Computed values

Compound & Space group & Case & Method & Remark & Result \\
\hline
MnFeAs & F-43m & Zn substituting for Mn, 1 in 8 & optB86b-vdW & doubtful & density of states within about 0.4 eV of the Fermi energy 0.891 states/eV per atom; degree of spin polarisation around EF 72.05 %; total spin magnetic moment of the cell 11.02 μ_B; maximum local spin moment 2.790 μ_B \\
NiCo2Si2 & Pmma & - & r2SCAN meta-GGA & - & density of states within about 0.4 eV of the Fermi energy 0.552 states/eV per atom \\
tetragonal Sr3Ti2O6 & I4/mmm & substitutional N impurity at the O site (N_O) (next to 1 Ti), doped with 3.33% nitrogen & r2SCAN meta-GGA & - & density of states within about 0.4 eV of the Fermi energy 0.313 states/eV per atom \\
triclinic In4AlN2As3 & P1 & neutral vacancy on the As sublattice (V_As) (site 1 of 3), supercell of 30 atoms & DFT (PBEsol) & - & density of states within about 0.4 eV of the Fermi energy 0.167 states/eV per atom \\